Calculated properties

gallium(II) sulfide (space group P6₃mc, no. 186) | r2SCAN+rVV10 | calculated band gap 1.87 eV; vs observed: GaS (phase not stated): band gap 2.5 eV (indirect, bulk)